Calculated properties

At the HSE06+MBD-FI (on r²SCAN+rVV10's structures) level, TaSeCl<sub>3</sub> [#64] (scheme: MBD-FI, parts: layers) shows an E<sub>exf</sub> (HSE06+MBD-FI) of 11.2 meV/Å^2.
According to HSE06+MBD-FI (on r²SCAN+D4's structures), CdAlCl4 [P-1] (scheme: MBD-FI, parts: layers) has an E<sub>exf</sub> (HSE06+MBD-FI) of 6.6 meV/Å^2.